First-principles data

A 2D slab of Nb₄GeSe₈ in C2/m (1 monolayer) was studied in HSE06 (remark: doubtful: it includes the strain energy of another functional's geometry), where its E_f equals -0.9 eV atom⁻¹.
Within GAM, a (110) film of CaZnIn4 (about 13 Å thick (on the ordered crystal's own axes)) is found to have a theoretical band gap Eg of 0.0 eV.
Within PBEsol+DMFT, the (110) Nb₂MoCo surface in Fm3̄m (6.6 Å thick) is found to have a largest local d moment surviving at long times in the paramagnet of 0.768 μ_B, a largest instantaneous d-electron local moment of 1.775 μ_B and an effective mass enhancement of 1.460.
Neutral Xeᵢ in Li₂Cu₂TeO₆ in C2/m (33 atoms/cell) was studied in PBEsol+DMFT, where its largest local d moment surviving at long times in the paramagnet equals 0.859 μ_B and its largest instantaneous d-electron local moment equals 0.942 μ_B.
Nb_{Ti} in TiPd₂Zn in I4/mmm (sublattice concentration 1/8) was studied in optPBE-vdW (remark: doubtful: it includes the strain energy of another functional's geometry), where its substitutional energy equals 1.2 eV.
Neutral V_{Zn} (next to 3 S and 1 Te) in Zn₃S₂Te in Imm2 (30 atoms/cell) was studied in r²SCAN (remark: doubtful), where its total spin moment ms of the cell equals 0.486 μ_B and its maximum atom-resolved spin moment equals 0.090 μ_B.
Within PET-OMat-S (machine-learned potential), ordered Nb₂Mn₃Si₀.₅Ge₀.₅ in P3̄m1 is found to have a bulk modulus B0 of 158 GPa.
Neutral V_{Ni} (12-fold site) in Ni₅InP in P4/mmm (28 atoms/cell) was studied in r²SCAN, where its density of states within about 0.4 eV of the Fermi energy equals 0.416 states/eV per atom.
Within LDA, a 2D slab of MnS₆F₂ in C2/m (1 monolayer) (remark: not the ground state) is found to have an energy of cleavage of 0.4 J/m^2.
Ir_{Co} in MoRu₁₀Co in R3̄ (sublattice concentration 1/4) was studied in vdW-DF3-opt1, where its density of states within about 0.4 eV of the Fermi energy equals 1.102 states/eV per atom.
the (101̄0) Sc₄RhPt₂Zn surface in R3̄m (6.6 Å thick) was studied in LDA, where its density of states within about 0.2 eV of the Fermi energy equals 0.785 states/eV per atom.
Within r²SCAN, the (100) Ac₄CoCl₅ surface in Immm (6.0 Å thick) is found to have a surface energy σ of 0.5 J/m^2.
Within MACE-MPA-0 (machine-learned potential), ordered Rb₀.₅K₀.₅Ba₂BiO₅ in C2/m is found to have a mean atomic volume of 20 Å3/atom.
PbZnCd2SSe3 in Pm was studied in PBEsol, where its mean atomic volume equals 27 Å3/atom.
the (101) Cr₃B₂ surface in P4/mbm (7.6 Å thick) was studied in LDA (remark: doubtful: it includes the strain energy of another functional's geometry), where its surface energy σ equals 4.3 J/m^2.
Within HSE12s, the (112̄0) SrAu₂AgAl₂ surface in P3̄m1 (8.8 Å thick) is found to have a work function φ of 3.9 eV.